Simulation summary

- LaS2 in Pnma, electrons: r2SCAN with spin–orbit coupling (remark: The undoped crystal's own electrons and holes change the coefficient by 10 μV/K or more up to 10¹⁸ per cm³ at 900 K, and the second set's often at heavier doping and lower temperature too. Those values hang on the gap, and on giving electrons and holes the same relaxation time. r2SCAN usually makes a gap too narrow. HSE06 gives these bands a gap of 1.30 eV) max. power factor/τ (T = 300 K) 2.9 ×10¹⁰ W/(m K² s), max. power factor/τ (T = 600 K) 7.5 ×10¹⁰ W/(m K² s), max. power factor/τ (T = 900 K) 14 ×10¹⁰ W/(m K² s)
- C4H6CdClN2O4P in P-1: r2SCAN+rVV10 specific heat cv at 298 K 0.695 J g⁻¹ K⁻¹
- garnet-type Ca3Sc2Ge3O12: r2SCAN meta-GGA one-dimensional rms displacement of Ca atoms at 0 K 0.047 Å, one-dimensional rms displacement of Sc atoms at 0 K 0.040 Å, one-dimensional rms displacement of Ge atoms at 0 K 0.034 Å, one-dimensional rms displacement of O atoms at 0 K 0.055 Å
- Ag1 Ba1 S3 Y1 in Cmcm, holes: HSE06 with spin–orbit coupling S (600 K, doping 1e+18 cm⁻³) 627 μV K⁻¹, S (600 K, doping 1e+19 cm⁻³) 430 μV K⁻¹, S (600 K, doping 1e+20 cm⁻³) 248 μV K⁻¹, S (600 K, doping 1e+21 cm⁻³) 107 μV K⁻¹
- Cu1 Sb1 Sr1 Te3 in P2_1/m: HSE06 with spin–orbit coupling undoped Seebeck coefficient along the best-conducting direction at 600 K -298 μV K⁻¹, undoped Seebeck coefficient along the best-conducting direction at 900 K -177 μV K⁻¹, Seebeck coefficient α without doping (second most conductive axis, T = 600 K) -794 μV K⁻¹, Seebeck coefficient α without doping (second most conductive axis, T = 900 K) -553 μV K⁻¹, undoped Seebeck coefficient along the third-best conducting direction at 600 K -323 μV K⁻¹, undoped Seebeck coefficient along the third-best conducting direction at 900 K -48 μV K⁻¹
- Al1 Ni4 Zr5 in P4/m: r2SCAN meta-GGA superconducting energy gap 0.12 meV, superconducting London penetration depth 89 nm, superconducting coherence length 330 nm, electronic specific heat coefficient γ including electron-phonon enhancement 22 mJ/(K² mol of formula units), Fermi-level density of states g(EF) summed over spin 0.62 per eV per atom, plasma frequency 2.7 eV
- Cu1 Er3 Ge1 S7 in P6_3: r2SCAN meta-GGA mean Er on-site force constant 115 N/m, mean Cu on-site force constant 114 N/m, mean Ge on-site force constant 272 N/m, mean S on-site force constant 138 N/m
- Ti3TeO8 in P1: r2SCAN meta-GGA (remark: signs depend on the cell's orientation) frequency-doubling coefficient d33 0.71 pm/V, frequency-doubling coefficient d11 0.57 pm/V, frequency-doubling coefficient d16 0.38 pm/V, frequency-doubling coefficient d12 0.15 pm/V
- palmierite-type Sr3V2O8: r2SCAN meta-GGA powder SHG coefficient 0.00 pm/V, largest second-harmonic generation d coefficient for all-parallel polarisations 0.00 pm/V
- B2 La1 O6 Sc1 in R-3: r2SCAN meta-GGA highest polar LO phonon frequency 1372 1/cm
- Mg1 O5 Ti2 in C2/c, at 300 K: r2SCAN meta-GGA lattice thermal conductivity κL in the a direction 7.1 W/mK, lattice thermal conductivity along the b axis 6.7 W/mK, κL,c 8.3 W/mK
- Ba3CoSb2O9 in P63/mmc, at 300 K: r2SCAN+U lattice thermal conductivity (kL) 2.0 W/mK, monoisotopic lattice thermal conductivity 2.0 W/mK, κph with boundary scattering for 100 nm grains 1.8 W/mK, lattice thermal diffusivity αL 0.84 mm²/s, CV per unit volume 2.35 MJ/(m³ K), specific-heat-weighted anharmonic phonon linewidth in percent of frequency 3.3
- La3Ga5ZrO14 in P321, holes: r2SCAN with spin–orbit coupling S (900 K, doping 1e+18 cm⁻³) 832 μV K⁻¹, S (900 K, doping 1e+19 cm⁻³) 634 μV K⁻¹, S (900 K, doping 1e+20 cm⁻³) 436 μV K⁻¹, S (900 K, doping 1e+21 cm⁻³) 237 μV K⁻¹
- O8 Se2 Sr1 Zn1 in R-3, electrons as charge carriers: r2SCAN with spin–orbit coupling S (300 K, doping 1e+18 cm⁻³) -397 μV K⁻¹, S (300 K, doping 1e+19 cm⁻³) -207 μV K⁻¹, S (300 K, doping 1e+20 cm⁻³) -66 μV K⁻¹
- Ho1 Ni2 Si2 in I4/mmm: r2SCAN meta-GGA electrical resistivity along the a axis at 300 K 21 micro-ohm cm, ρ (I ∥ c) at 300 K 12 micro-ohm cm
- C3 Ca3 Ir1 N3 in P6_3/m, electrons as charge carriers: HSE06 with spin–orbit coupling max. power factor/τ (T = 300 K) 4.0 ×10¹⁰ W/(m K² s), max. power factor/τ (T = 600 K) 11 ×10¹⁰ W/(m K² s), max. power factor/τ (T = 900 K) 20 ×10¹⁰ W/(m K² s)